GaIn3Yb2 (P3m1) by DFT (r2SCAN) => V/N 24.7 A^3/atom
Sr4Ba2As3O2 (I4/mmm) by r²SCAN+rVV10 => B_0 47 GPa
RhCoCs2S4 (Fddd) by hybrid DFT (HSE06) => theoretical direct band gap 1.13 eV
GdRbO2 (R-3m) by DFT (r2SCAN) => average atomic basin volume of rubidium from Bader analysis 23.5 Å^3, average atomic basin volume of gadolinium from Bader analysis 15.1 Å^3, average atomic basin volume of oxygen from Bader analysis 16.1 Å^3
La4Ni2Ga5 (P2/m) by DFT (r2SCAN) => partial DOS of La 5d states at E_F per eV and La atom 1.00, partial DOS of La 4f states at E_F per eV and La atom 0.10, partial DOS of Ni 3d states at E_F per eV and Ni atom 0.62, partial DOS of Ga 4s states at E_F per eV and Ga atom 0.029, partial DOS of Ga 4p states at E_F per eV and Ga atom 0.59
SnAu5Ba6 (Immm) by DFT (r2SCAN) => hyperbolic spectral bandwidth Δ(ħω) 0.00 eV, ⟨ε_2^inter⟩ (800–2500 nm) 27
Cu3Au-type Ir3Pa by DFT (r2SCAN) => real part of the relative permittivity at 633 nm 8.8, imaginary part of the relative permittivity at 633 nm 21
NiLuCsSe3 (P21/m) by r²SCAN+rVV10 => average atomic basin volume of cesium from Bader analysis 36.8 Å^3, average atomic basin volume of lutetium from Bader analysis 14.4 Å^3, average atomic basin volume of nickel from Bader analysis 13.2 Å^3, average atomic basin volume of selenium from Bader analysis 34.6 Å^3
Al7Ga12Zn (R-3) by DFT (r2SCAN) => elastic stiffness C15 1.1 GPa
CuMg4Ba (Pmma) by DFT (r2SCAN) => V/N 26.4 A^3/atom
KTeOF3 (P42/n) by DFT (r2SCAN) => energy above the ground-state hull 0.0 meV/atom, cohesive energy per atom 3.73 eV per atom, ρ_calc 3.97 g/cm3, formation enthalpy with spin-orbit coupling -2.285 eV per atom
ZnPt12Mg3 (P4/mmm) by DFT (r2SCAN) => worst-axis ρ_0λ 8.62 ×10⁻¹⁶ Ω m²
GaAgP2S6 (Pbca) by r²SCAN+rVV10 => Ag 4d orbital occupancy per atom 9.8, centroid of the occupied Ag 4d PDOS (E_VBM = 0) -2.72 eV, Ga 4s orbital occupancy per atom 1.0, centroid of the occupied Ga 4s PDOS (E_VBM = 0) -8.01 eV, Ga 4p orbital occupancy per atom 1.7, P 3p orbital occupancy per atom 2.9
Pd8ScTe2 (Immm) by DFT (r2SCAN) => Fermi-level density of states g(E_F) in the presence of SOC 0.59 per eV per atom
Ti6FeS12 (C2/m) by DFT (r2SCAN) => Fe 3d orbital occupancy per atom 6.4, band center ε_3d − E_F of occupied Fe states -3.70 eV, Ti 3d orbital occupancy per atom 2.7, band center ε_3d − E_F of occupied Ti states -3.57 eV, S 3p orbital occupancy per atom 4.6, band center ε_3p − E_F of occupied S states -3.66 eV
Rb2EuF4 (I4/mmm) by hybrid DFT (HSE06) => theoretical direct band gap 1.10 eV